Calculated properties

Formula & System & Method & Remark & Core-level C 1s binding-energy shift (relative to C bonded to 3 H and C in gaseous AcOH) [eV] \\
\hline
amorphous SiO2 with 4.1 Si-CH3 per nm² & C atom (in C2H4O2; bonded to 3 H and C) of reacted acetic acid (turned into C3H7O2 (with CH3 from the slab, on Si)), coverage 0.69 per nm² & PBEsol ΔSCF on r2SCAN+rVV10 geometries & not checked against measurements; one small patch, and a learned potential made the glass; other products may be lower & -1.99 \\